DFT results

Calculations on HfS$_2$ (hafnium(IV) sulfide) (space group P$\bar{3}$m1) (1T polytype, shear on the (0001) plane along [$\bar{1}$100], all other stress components relaxed) with r2SCAN+rVV10 (remark: the indices depend on the axes' setting, which may be turned 180° about c from the usual one) yield a Hf-S bond length (most elongated bond of this type) under a shear strain of 0% of 2.540 Å, a Hf-S bond length (most elongated bond of this type) under a shear strain of 1.4% of 2.540 Å, a Hf-S bond length (most elongated bond of this type) under a shear strain of 3.5% of 2.541 Å, a Hf-S bond length (most elongated bond of this type) under a shear strain of 7% of 2.541 Å, a Hf-S bond length (most elongated bond of this type) under a shear strain of 10.5% of 2.541 Å and a Hf-S bond length (most elongated bond of this type) under a shear strain of 12.2% of 2.541 Å.